Calculated properties

formula, functional, total magnetic moment per atom [μ_B/atom]
double perovskite La2MgPtO6, hybrid DFT (HSE06), 0.0